Simulation summary

MnIrCoSn (F-43m) by HSE12s -> lowest Γ-point phonon frequency excluding acoustic modes (imaginary reported as negative) 148.7 cm-1